Computed values

We ran r2SCAN on Mg2Cd3ZnS6 (P2/m, monoclinic) (-1% [001] uniaxial strain) and found that its lattice constant a is 6.574 Å, its lattice constant b is 3.789 Å, its lattice constant c is 9.203 Å, its density is 4.663 g/cm³, its mean distance to the nearest neighbour is 2.550 Å and its shortest distance from Cd to its first shell of neighbours is 2.594 Å.

We ran rev-vdW-DF2 on Ta2MnS2Se4 (P3m1, trigonal) (FM) and found that its lattice constant a is 3.388 Å, its lattice constant c is 18.95 Å, its density is 7.024 g/cm³ and its mean distance to the nearest neighbour is 2.518 Å.

We ran r2SCAN on Pt3Ni3PdSi2 (I-4m2, tetragonal) (external pressure of 6 GPa) and found that its lattice constant a is 3.728 Å, its lattice constant c is 18.58 Å, its density is 11.88 g/cm³, its mean distance to the nearest neighbour is 2.353 Å and its mean distance from the Pd site to its 8 nearest neighbours is 2.603 Å.

We ran r2SCAN on Mo2S3 (P21/m, monoclinic) and found that its lattice constant a is 6.141 Å, its lattice constant b is 3.205 Å, its lattice constant c is 8.698 Å, its density is 5.731 g/cm³, its mean distance to the nearest neighbour is 2.383 Å and its β of the conventional cell is 102.8 °. Measurements on Mo2S3 (P21/m) find a density of 5.91 g/cm³ (288 K).

We ran r2SCAN on SnGe3O8 (C2/m, monoclinic) (-2% [100] uniaxial strain) and found that its lattice constant a is 8.777 Å, its lattice constant b is 5.956 Å, its lattice constant c is 4.561 Å, its density is 6.473 g/cm³, its mean distance to the nearest neighbour is 1.902 Å and its shortest distance from Ge to its first shell of neighbours is 1.876 Å.

We ran r2SCAN+rVV10 on β-SnSe (Cmcm, orthorhombic) (+1% [001] uniaxial strain) and found that its lattice constant a is 4.230 Å, its lattice constant b is 11.80 Å, its lattice constant c is 4.275 Å, its density is 6.152 g/cm³, its mean distance to the nearest neighbour is 2.704 Å and its shortest distance from Se to its first shell of neighbours is 2.704 Å. Experimentally, unstrained SnSe (orthorhombic, Pnma) has a density of 6.18 g/cm³.

We ran r2SCAN on Zn2SSe (R3m, rhombohedral) (external pressure of 1.5 GPa) and found that its lattice constant a is 3.881 Å, its lattice constant c is 19.03 Å, its density is 4.853 g/cm³, its mean distance to the nearest neighbour is 2.346 Å, its shortest distance from Zn to its first shell of neighbours is 2.313 Å and its longest distance from Zn to its first shell of neighbours is 2.438 Å.

When VWMoMn (P42/mmc) (-0.5% uniaxial strain along [001]) is calculated with r2SCAN, the lattice constant a is 4.284 Å, the lattice constant c is 6.032 Å, the density is 11.57 g/cm³, the mean distance to the nearest neighbour is 2.620 Å, the shortest distance from Mn to its first shell of neighbours is 2.620 Å and the longest distance from Mn to its first shell of neighbours is 2.620 Å.